[HSE06 + SOC] Ba₃Ge₆N₄O₉ [P3], hole-type charge carriers (remark: The holes are so heavy that they may hop rather than move in bands, which the calculation assumes): thermoelectric power at 300 K and a carrier density of 1e+18 cm⁻³ = 767 uV/K, thermoelectric power at 300 K and a carrier density of 1e+19 cm⁻³ = 568 uV/K, thermoelectric power at 300 K and a carrier density of 1e+20 cm⁻³ = 369 uV/K, thermoelectric power at 300 K and a carrier density of 1e+21 cm⁻³ = 166 uV/K
[HSE06 + SOC] silver hexafluorotantalate (AgTaF₆) [P4₂/mcm], n-type conduction (remark: The electrons are so heavy that they may hop rather than move in bands, which the calculation assumes): thermoelectric power at 300 K and a carrier density of 1e+18 cm⁻³ = -622 uV/K, thermoelectric power at 300 K and a carrier density of 1e+19 cm⁻³ = -426 uV/K, thermoelectric power at 300 K and a carrier density of 1e+20 cm⁻³ = -247 uV/K, thermoelectric power at 300 K and a carrier density of 1e+21 cm⁻³ = -129 uV/K
[HSE06 + SOC] Li₈N₂Se [I4₁md], n-type conduction: thermoelectric power at 300 K and a carrier density of 1e+18 cm⁻³ = -355 uV/K, thermoelectric power at 300 K and a carrier density of 1e+19 cm⁻³ = -170 uV/K, thermoelectric power at 300 K and a carrier density of 1e+20 cm⁻³ = -49 uV/K
[HSE06 + SOC] BiMg₂O₆P [Cmcm], n-type conduction: thermoelectric power at 300 K and a carrier density of 1e+18 cm⁻³ = -604 uV/K, thermoelectric power at 300 K and a carrier density of 1e+19 cm⁻³ = -406 uV/K, thermoelectric power at 300 K and a carrier density of 1e+20 cm⁻³ = -210 uV/K, thermoelectric power at 300 K and a carrier density of 1e+21 cm⁻³ = -47 uV/K
[HSE06 + SOC] Ba3Bi2Te2S4 [R-3m], holes: thermoelectric power at 300 K and a carrier density of 1e+18 cm⁻³ = 354 uV/K, thermoelectric power at 300 K and a carrier density of 1e+19 cm⁻³ = 163 uV/K, thermoelectric power at 300 K and a carrier density of 1e+20 cm⁻³ = 40 uV/K
[r2SCAN + SOC] ordered Mg₀.₅Hg₀.₅SiP₂ [I-4], n-type conduction: thermoelectric power at 300 K and a carrier density of 1e+18 cm⁻³ = -402 uV/K, thermoelectric power at 300 K and a carrier density of 1e+19 cm⁻³ = -214 uV/K, thermoelectric power at 300 K and a carrier density of 1e+20 cm⁻³ = -100 uV/K, thermoelectric power at 300 K and a carrier density of 1e+21 cm⁻³ = -43 uV/K
[r2SCAN + SOC] AgAlCd₂O₄ [I-42m], hole-type charge carriers (remark: The undoped crystal's own electrons and holes change the coefficient by 10 μV/K or more up to 10¹⁸ per cm³ at 300 K, up to 10²⁰ at 600 K and up to 10²⁰ at 900 K, and the second set's often at heavier doping and lower temperature too. Those values, of which some even have their sign reversed, hang on the gap, and on giving electrons and holes the same relaxation time. r2SCAN usually makes a gap too narrow. HSE06 gives these bands a gap of 1.34 eV): thermoelectric power at 300 K and a carrier density of 1e+18 cm⁻³ = 250 uV/K, thermoelectric power at 300 K and a carrier density of 1e+19 cm⁻³ = 529 uV/K, thermoelectric power at 300 K and a carrier density of 1e+20 cm⁻³ = 342 uV/K, thermoelectric power at 300 K and a carrier density of 1e+21 cm⁻³ = 153 uV/K
[HSE06 + SOC] BaIrP [P213], holes: thermoelectric power at 300 K and a carrier density of 1e+18 cm⁻³ = 6 uV/K, thermoelectric power at 300 K and a carrier density of 1e+19 cm⁻³ = 6 uV/K, thermoelectric power at 300 K and a carrier density of 1e+20 cm⁻³ = 5 uV/K, thermoelectric power at 300 K and a carrier density of 1e+21 cm⁻³ = 4 uV/K
[r2SCAN + SOC] CoP₃Si₃ [P2₁], n-type conduction: thermoelectric power at 300 K and a carrier density of 1e+18 cm⁻³ = -645 uV/K, thermoelectric power at 300 K and a carrier density of 1e+19 cm⁻³ = -448 uV/K, thermoelectric power at 300 K and a carrier density of 1e+20 cm⁻³ = -257 uV/K, thermoelectric power at 300 K and a carrier density of 1e+21 cm⁻³ = -90 uV/K
[r2SCAN + SOC] ordered Mg₀.₂₅Cd₀.₂₅Zn₀.₅O [I-42m], hole-type charge carriers: thermoelectric power at 300 K and a carrier density of 1e+18 cm⁻³ = 600 uV/K, thermoelectric power at 300 K and a carrier density of 1e+19 cm⁻³ = 404 uV/K, thermoelectric power at 300 K and a carrier density of 1e+20 cm⁻³ = 227 uV/K, thermoelectric power at 300 K and a carrier density of 1e+21 cm⁻³ = 113 uV/K
[r2SCAN + SOC] As₄BeCdSn₂ [I-42m], hole-type charge carriers (remark: The undoped crystal's own electrons and holes change the coefficient by 10 μV/K or more up to 10¹⁹ per cm³ at 600 K and up to 10²⁰ at 900 K, and the second set's often at heavier doping and lower temperature too. Those values, of which some even have their sign reversed, hang on the gap, and on giving electrons and holes the same relaxation time. r2SCAN usually makes a gap too narrow. HSE06 gives these bands a gap of 0.60 eV): thermoelectric power at 300 K and a carrier density of 1e+18 cm⁻³ = 394 uV/K, thermoelectric power at 300 K and a carrier density of 1e+19 cm⁻³ = 234 uV/K, thermoelectric power at 300 K and a carrier density of 1e+20 cm⁻³ = 110 uV/K, thermoelectric power at 300 K and a carrier density of 1e+21 cm⁻³ = 42 uV/K
[r2SCAN + SOC] KCd4As3 [R-3m], electrons (remark: The undoped crystal's own electrons and holes change the coefficient by 10 μV/K or more up to 10¹⁹ per cm³ at 300 K, up to 10¹⁹ at 600 K and up to 10¹⁹ at 900 K, and the second set's often at heavier doping and lower temperature too. Those values hang on the gap, and on giving electrons and holes the same relaxation time. r2SCAN usually makes a gap too narrow): thermoelectric power at 300 K and a carrier density of 1e+18 cm⁻³ = -114 uV/K, thermoelectric power at 300 K and a carrier density of 1e+19 cm⁻³ = -127 uV/K, thermoelectric power at 300 K and a carrier density of 1e+20 cm⁻³ = -19 uV/K
[HSE06 + SOC] BaS₂Se [P-42₁m], n-type conduction: thermoelectric power at 300 K and a carrier density of 1e+18 cm⁻³ = -449 uV/K, thermoelectric power at 300 K and a carrier density of 1e+19 cm⁻³ = -256 uV/K, thermoelectric power at 300 K and a carrier density of 1e+20 cm⁻³ = -99 uV/K, thermoelectric power at 300 K and a carrier density of 1e+21 cm⁻³ = -54 uV/K
[r2SCAN + SOC] SmAlGe [I41md], holes (remark: The undoped crystal's own electrons and holes change the coefficient by 10 μV/K or more up to 10²⁰ per cm³ at 300 K, up to 10²⁰ at 600 K and up to 10²¹ at 900 K, and the second set's often at heavier doping and lower temperature too. Those values, of which some even have their sign reversed, hang on the overlap, and on giving electrons and holes the same relaxation time. r2SCAN can close a real gap. In the DFT code and without spin-orbit coupling, HSE06 gives these bands no gap): thermoelectric power at 300 K and a carrier density of 1e+18 cm⁻³ = -2 uV/K, thermoelectric power at 300 K and a carrier density of 1e+19 cm⁻³ = 4 uV/K, thermoelectric power at 300 K and a carrier density of 1e+20 cm⁻³ = 50 uV/K, thermoelectric power at 300 K and a carrier density of 1e+21 cm⁻³ = 38 uV/K
[r2SCAN + SOC] Be3N2 [Ia-3], electrons: thermoelectric power at 300 K and a carrier density of 1e+18 cm⁻³ = -429 uV/K, thermoelectric power at 300 K and a carrier density of 1e+19 cm⁻³ = -236 uV/K, thermoelectric power at 300 K and a carrier density of 1e+20 cm⁻³ = -83 uV/K, thermoelectric power at 300 K and a carrier density of 1e+21 cm⁻³ = -25 uV/K
[HSE06 + SOC] AlLi₅S₄ [P2₁/m], hole-type charge carriers: thermoelectric power at 300 K and a carrier density of 1e+18 cm⁻³ = 547 uV/K, thermoelectric power at 300 K and a carrier density of 1e+19 cm⁻³ = 349 uV/K, thermoelectric power at 300 K and a carrier density of 1e+20 cm⁻³ = 162 uV/K, thermoelectric power at 300 K and a carrier density of 1e+21 cm⁻³ = 45 uV/K
[HSE06 + SOC] BaSrLaBiO6 [P-1], electrons: thermoelectric power at 300 K and a carrier density of 1e+18 cm⁻³ = -449 uV/K, thermoelectric power at 300 K and a carrier density of 1e+19 cm⁻³ = -260 uV/K, thermoelectric power at 300 K and a carrier density of 1e+20 cm⁻³ = -116 uV/K, thermoelectric power at 300 K and a carrier density of 1e+21 cm⁻³ = -38 uV/K
[r2SCAN + SOC] melilite-type Be₂GeLa₂O₇, n-type conduction: thermoelectric power at 300 K and a carrier density of 1e+18 cm⁻³ = -420 uV/K, thermoelectric power at 300 K and a carrier density of 1e+19 cm⁻³ = -228 uV/K, thermoelectric power at 300 K and a carrier density of 1e+20 cm⁻³ = -78 uV/K, thermoelectric power at 300 K and a carrier density of 1e+21 cm⁻³ = -5 uV/K
[r2SCAN + SOC] O₂₆Si₄Sr₃Ta₆ [P-62m], hole-type charge carriers (remark: The holes are so heavy that they may hop rather than move in bands, which the calculation assumes): thermoelectric power at 300 K and a carrier density of 1e+18 cm⁻³ = 790 uV/K, thermoelectric power at 300 K and a carrier density of 1e+19 cm⁻³ = 592 uV/K, thermoelectric power at 300 K and a carrier density of 1e+20 cm⁻³ = 393 uV/K, thermoelectric power at 300 K and a carrier density of 1e+21 cm⁻³ = 188 uV/K
[r2SCAN + SOC] BS₃Tl [P2₁/c], n-type conduction: thermoelectric power at 300 K and a carrier density of 1e+18 cm⁻³ = -519 uV/K, thermoelectric power at 300 K and a carrier density of 1e+19 cm⁻³ = -324 uV/K, thermoelectric power at 300 K and a carrier density of 1e+20 cm⁻³ = -150 uV/K, thermoelectric power at 300 K and a carrier density of 1e+21 cm⁻³ = -50 uV/K
[r2SCAN + SOC] SrLa2WO7 [P21/c], electrons (remark: The electrons are so heavy that they may hop rather than move in bands, which the calculation assumes): thermoelectric power at 300 K and a carrier density of 1e+18 cm⁻³ = -711 uV/K, thermoelectric power at 300 K and a carrier density of 1e+19 cm⁻³ = -513 uV/K, thermoelectric power at 300 K and a carrier density of 1e+20 cm⁻³ = -317 uV/K, thermoelectric power at 300 K and a carrier density of 1e+21 cm⁻³ = -138 uV/K
[HSE06 + SOC] AgAs₂Ga₃Se₂ [P-4m2], hole-type charge carriers: thermoelectric power at 300 K and a carrier density of 1e+18 cm⁻³ = 425 uV/K, thermoelectric power at 300 K and a carrier density of 1e+19 cm⁻³ = 256 uV/K, thermoelectric power at 300 K and a carrier density of 1e+20 cm⁻³ = 138 uV/K, thermoelectric power at 300 K and a carrier density of 1e+21 cm⁻³ = 46 uV/K
[r2SCAN + SOC] Ag2CdSiTeSe3 [Cm], electrons (remark: The undoped crystal's own electrons and holes change the coefficient by 10 μV/K or more up to 10¹⁸ per cm³ at 900 K, and the second set's often at heavier doping and lower temperature too. Those values hang on the gap, and on giving electrons and holes the same relaxation time. r2SCAN usually makes a gap too narrow. HSE06 gives these bands a gap of 1.20 eV): thermoelectric power at 300 K and a carrier density of 1e+18 cm⁻³ = -228 uV/K, thermoelectric power at 300 K and a carrier density of 1e+19 cm⁻³ = -81 uV/K, thermoelectric power at 300 K and a carrier density of 1e+20 cm⁻³ = -24 uV/K
[HSE06 + SOC] FO₂Sb [Cc], hole-type charge carriers (remark: The holes are so heavy that they may hop rather than move in bands, which the calculation assumes): thermoelectric power at 300 K and a carrier density of 1e+18 cm⁻³ = 798 uV/K, thermoelectric power at 300 K and a carrier density of 1e+19 cm⁻³ = 600 uV/K, thermoelectric power at 300 K and a carrier density of 1e+20 cm⁻³ = 402 uV/K, thermoelectric power at 300 K and a carrier density of 1e+21 cm⁻³ = 214 uV/K
[HSE06 + SOC] MgO₂Sr [Pnma], hole-type charge carriers: thermoelectric power at 300 K and a carrier density of 1e+18 cm⁻³ = 724 uV/K, thermoelectric power at 300 K and a carrier density of 1e+19 cm⁻³ = 526 uV/K, thermoelectric power at 300 K and a carrier density of 1e+20 cm⁻³ = 329 uV/K, thermoelectric power at 300 K and a carrier density of 1e+21 cm⁻³ = 140 uV/K
[HSE06] Ba₃Cl₂O₅Tb₂ [I4/mmm], hole-type charge carriers: thermoelectric power at 300 K and a carrier density of 1e+18 cm⁻³ = 651 uV/K, thermoelectric power at 300 K and a carrier density of 1e+19 cm⁻³ = 453 uV/K, thermoelectric power at 300 K and a carrier density of 1e+20 cm⁻³ = 260 uV/K, thermoelectric power at 300 K and a carrier density of 1e+21 cm⁻³ = 101 uV/K
[HSE06 + SOC] Ag3Sc(AsO4)2 [C2/m], electrons: thermoelectric power at 300 K and a carrier density of 1e+18 cm⁻³ = -374 uV/K, thermoelectric power at 300 K and a carrier density of 1e+19 cm⁻³ = -187 uV/K, thermoelectric power at 300 K and a carrier density of 1e+20 cm⁻³ = -56 uV/K
[HSE06 + SOC] moganite (SiO2) [C2/c], electrons: thermoelectric power at 300 K and a carrier density of 1e+18 cm⁻³ = -403 uV/K, thermoelectric power at 300 K and a carrier density of 1e+19 cm⁻³ = -212 uV/K, thermoelectric power at 300 K and a carrier density of 1e+20 cm⁻³ = -69 uV/K
[HSE06 + SOC] ordered Mg₀.₅Hg₀.₅SnAs₂ [I-4], hole-type charge carriers: thermoelectric power at 300 K and a carrier density of 1e+18 cm⁻³ = 448 uV/K, thermoelectric power at 300 K and a carrier density of 1e+19 cm⁻³ = 260 uV/K, thermoelectric power at 300 K and a carrier density of 1e+20 cm⁻³ = 106 uV/K, thermoelectric power at 300 K and a carrier density of 1e+21 cm⁻³ = 43 uV/K
[r2SCAN + SOC] Cs2P3 [Fmmm], holes (remark: The undoped crystal's own electrons and holes change the coefficient by 10 μV/K or more up to 10¹⁸ per cm³ at 900 K, and the second set's often at heavier doping and lower temperature too. Those values hang on the gap, and on giving electrons and holes the same relaxation time. r2SCAN usually makes a gap too narrow. HSE06 gives these bands a gap of 1.37 eV): thermoelectric power at 300 K and a carrier density of 1e+18 cm⁻³ = 494 uV/K, thermoelectric power at 300 K and a carrier density of 1e+19 cm⁻³ = 298 uV/K, thermoelectric power at 300 K and a carrier density of 1e+20 cm⁻³ = 125 uV/K, thermoelectric power at 300 K and a carrier density of 1e+21 cm⁻³ = 47 uV/K
[HSE06 + SOC] Ge₂LaLi [Pnma], hole-type charge carriers: thermoelectric power at 300 K and a carrier density of 1e+18 cm⁻³ = 5 uV/K, thermoelectric power at 300 K and a carrier density of 1e+19 cm⁻³ = 5 uV/K, thermoelectric power at 300 K and a carrier density of 1e+20 cm⁻³ = 5 uV/K, thermoelectric power at 300 K and a carrier density of 1e+21 cm⁻³ = 7 uV/K
[HSE06 + SOC] pyroxene-type BiGaO₃, hole-type charge carriers: thermoelectric power at 300 K and a carrier density of 1e+18 cm⁻³ = 619 uV/K, thermoelectric power at 300 K and a carrier density of 1e+19 cm⁻³ = 422 uV/K, thermoelectric power at 300 K and a carrier density of 1e+20 cm⁻³ = 236 uV/K, thermoelectric power at 300 K and a carrier density of 1e+21 cm⁻³ = 97 uV/K